Ca₂CuZn₃Ga₄ (P4̄m2) by r²SCAN -> hyperbolic bandwidth 0.00 eV, mean imaginary part of the interband dielectric function from 800 to 2500 nm 23
La₄CuGa₁₂ (Im3̄m) by r²SCAN -> elastic stiffness C11 114 GPa, elastic stiffness C12 49.8 GPa, elastic stiffness C44 53.2 GPa